Calculated properties

- hexagonal BN, Cd-for-B substitution: the study of a defect (r²SCAN+rVV10, against HSE06's band edges, with one trapped carrier's self-interaction removed) defect formation energy (DFE) with EF at the center of the band gap, under defect-favoring growth conditions 6.59 eV
- Zn2WO4 (space group C2/c), Li on Zn's site: the study of a defect (r²SCAN, against HSE06's band edges) defect formation energy (DFE) with EF at the center of the band gap, under defect-favoring growth conditions 0.81 eV
- K₄BaTa₆Si₄O₂₆ (space group Amm2, #38), Sb-for-Ta substitution: the study of a defect (r²SCAN, against HSE06's band edges, with one trapped carrier's self-interaction removed) defect formation energy (DFE) with EF at the center of the band gap, under defect-favoring growth conditions 0.02 eV
- cubic CdSe (space group F4̄3m, #216), As interstitial defect: the study of a defect (r²SCAN, against HSE06's band edges) defect formation energy (DFE) with EF at the center of the band gap, under defect-favoring growth conditions 2.72 eV, interstitial E_f at EF = Eg/2 (elemental chemical potential) 2.72 eV
- gallium niobium oxide (GaNb₃O₉) (space group Pmc2₁, #26), Co interstitial defect: the study of a defect (r²SCAN, against HSE06's band edges) defect formation energy (DFE) with EF at the center of the band gap, under defect-favoring growth conditions -2.02 eV, interstitial E_f at EF = Eg/2 (elemental chemical potential) -2.02 eV
- Ag₃SbS₄ (space group Pmn2₁, #31), Mg interstitial defect: the study of a defect (r²SCAN, against HSE06's band edges) defect formation energy (DFE) with EF at the center of the band gap, under defect-favoring growth conditions 1.77 eV, interstitial E_f at EF = Eg/2 (elemental chemical potential) -1.59 eV
- ZrO2 (space group Pca21), interstitial H: the study of a defect (r²SCAN, against HSE06's band edges) defect formation energy (DFE) with EF at the center of the band gap, under defect-favoring growth conditions 0.87 eV
- ordered CdTe₀.₂₅Se₀.₇₅ (space group Pmm2, #25), Sn-for-Se substitution: the study of a defect (r²SCAN+rVV10, against HSE06's band edges) defect formation energy (DFE) with EF at the center of the band gap, under defect-favoring growth conditions 1.75 eV
- scandium gallium oxide (Sc₃Ga₅O₁₂) (space group Ia3̄d, #230), Fe interstitial defect: the study of a defect (r²SCAN, against HSE06's band edges) defect formation energy (DFE) with EF at the center of the band gap, under defect-favoring growth conditions 2.43 eV, interstitial E_f at EF = Eg/2 (elemental chemical potential) 2.43 eV
- Mg3BN3 (space group P4/mmm), interstitial As: the study of a defect (r²SCAN, against HSE06's band edges, with one trapped carrier's self-interaction removed) defect formation energy (DFE) with EF at the center of the band gap, under defect-favoring growth conditions 4.41 eV, interstitial E_f at EF = Eg/2 (elemental chemical potential) 3.53 eV
- silver gallium telluride (AgGaTe₂) (space group I4̄2d, #122), Zn-for-Ga substitution: the study of a defect (r²SCAN+rVV10, against HSE06's band edges) defect formation energy (DFE) with EF at the center of the band gap, under defect-favoring growth conditions -0.02 eV
- fergusonite LuNbO₄, Co interstitial defect: the study of a defect (r²SCAN, against HSE06's band edges) defect formation energy (DFE) with EF at the center of the band gap, under defect-favoring growth conditions 1.41 eV, interstitial E_f at EF = Eg/2 (elemental chemical potential) 1.41 eV
- bismuth tantalum oxide (BiTa₇O₁₉) (space group P6̄c2, #188), Sc interstitial defect: the study of a defect (r²SCAN, against HSE06's band edges) defect formation energy (DFE) with EF at the center of the band gap, under defect-favoring growth conditions -0.77 eV, interstitial E_f at EF = Eg/2 (elemental chemical potential) -6.84 eV
- As2Te2Se (space group R-3m), Ni on As's site: the study of a defect (r²SCAN+rVV10, against HSE06's band edges) defect formation energy (DFE) with EF at the center of the band gap, under defect-favoring growth conditions 0.53 eV
- tin tungsten oxide (Sn₅W₈O₂₂) (space group P6₃/m, #176), Zn-for-Sn substitution: the study of a defect (r²SCAN, against HSE06's band edges) defect formation energy (DFE) with EF at the center of the band gap, under defect-favoring growth conditions 0.70 eV
- CuGaSeS (space group I2₁2₁2₁, #24), P-for-S substitution: the study of a defect (r²SCAN, against HSE06's band edges) defect formation energy (DFE) with EF at the center of the band gap, under defect-favoring growth conditions 0.42 eV
- calcium magnesium oxide (Ca₂MgO₃) (space group P3̄m1, #164), Cs-for-Ca substitution: the study of a defect (r²SCAN, against HSE06's band edges, with one trapped carrier's self-interaction removed) defect formation energy (DFE) with EF at the center of the band gap, under defect-favoring growth conditions 2.67 eV, defect formation energy E_f (most stable site, EF at mid-gap, growth conditions favoring the defect) 2.67 eV
- ordered Cd₀.₂Zn₀.₈Te (space group P3m1, #156), Li-for-Zn substitution: the study of a defect (r²SCAN+rVV10, against HSE06's band edges) defect formation energy (DFE) with EF at the center of the band gap, under defect-favoring growth conditions -0.31 eV
- barium magnesium bismuth fluoride (BaMgBiF) (space group P4/nmm, #129), Cu-for-Mg substitution: the study of a defect (r²SCAN+rVV10, against HSE06's band edges) defect formation energy (DFE) with EF at the center of the band gap, under defect-favoring growth conditions 0.60 eV
- La2Mo2O9 (space group P1), interstitial Fe: the study of a defect (r²SCAN, against HSE06's band edges) defect formation energy (DFE) with EF at the center of the band gap, under defect-favoring growth conditions -0.54 eV, interstitial E_f at EF = Eg/2 (elemental chemical potential) -0.79 eV
- sodium indium bromide (NaInBr₄) (space group P2₁2₁2₁, #19), H interstitial defect: the study of a defect (r²SCAN+rVV10, against HSE06's band edges, with one trapped carrier's self-interaction removed) defect formation energy (DFE) with EF at the center of the band gap, under defect-favoring growth conditions 1.29 eV
- ordered In₀.₁₂₅Ga₀.₈₇₅As (space group F4̄3m, #216), Fe interstitial defect: the study of a defect (r²SCAN, against HSE06's band edges) defect formation energy (DFE) with EF at the center of the band gap, under defect-favoring growth conditions 2.25 eV, interstitial E_f at EF = Eg/2 (elemental chemical potential) 2.25 eV
- BiSb₇Te₁₂ (space group C2/m, #12), Zn-for-Sb substitution: the study of a defect (r²SCAN+rVV10, against HSE06's band edges) defect formation energy (DFE) with EF at the center of the band gap, under defect-favoring growth conditions 0.25 eV
- barium calcium silicide (BaCaSi) (space group Pnma, #62), Ag interstitial defect: the study of a defect (r²SCAN, against HSE06's band edges) defect formation energy (DFE) with EF at the center of the band gap, under defect-favoring growth conditions 0.89 eV
- CuAlTe2 (space group I-42d), Sn on Te's site: the study of a defect (r²SCAN, against HSE06's band edges) defect formation energy (DFE) with EF at the center of the band gap, under defect-favoring growth conditions 1.88 eV
- Cd₂Ge₂AsP₃ (space group C2, #5), Ti-for-Ge substitution: the study of a defect (r²SCAN, against HSE06's band edges) defect formation energy (DFE) with EF at the center of the band gap, under defect-favoring growth conditions 1.38 eV, defect formation energy E_f (most stable site, EF at mid-gap, growth conditions favoring the defect) 1.38 eV
- ordered Hg₀.₂₅Zn₀.₇₅Se (space group Pmn2₁, #31), As-for-Se substitution: the study of a defect (r²SCAN+rVV10, against HSE06's band edges, with one trapped carrier's self-interaction removed) defect formation energy (DFE) with EF at the center of the band gap, under defect-favoring growth conditions 1.12 eV
- ScSb3Te6 (space group R-3m), Sn on Sb's site: the study of a defect (r²SCAN+rVV10, against HSE06's band edges) defect formation energy (DFE) with EF at the center of the band gap, under defect-favoring growth conditions 0.10 eV
- zinc-blende ZnSe (space group F-43m), interstitial Co: the study of a defect (r²SCAN, against HSE06's band edges) defect formation energy (DFE) with EF at the center of the band gap, under defect-favoring growth conditions 1.79 eV, interstitial E_f at EF = Eg/2 (elemental chemical potential) 1.79 eV
- Sn3S4 (space group C2/m), interstitial Li: the study of a defect (r²SCAN+rVV10, against HSE06's band edges) defect formation energy (DFE) with EF at the center of the band gap, under defect-favoring growth conditions -0.26 eV, interstitial E_f at EF = Eg/2 (elemental chemical potential) -2.42 eV
- strontium oxide (SrO₃) (space group Aea2, #41), As-for-O substitution: the study of a defect (r²SCAN, against HSE06's band edges, with one trapped carrier's self-interaction removed) defect formation energy (DFE) with EF at the center of the band gap, under defect-favoring growth conditions 0.29 eV
- MgCdSi₂As₄ (space group I4̄, #82), K-for-Cd substitution: the study of a defect (r²SCAN, against HSE06's band edges, with one trapped carrier's self-interaction removed) defect formation energy (DFE) with EF at the center of the band gap, under defect-favoring growth conditions 2.11 eV, defect formation energy E_f (most stable site, EF at mid-gap, growth conditions favoring the defect) 2.11 eV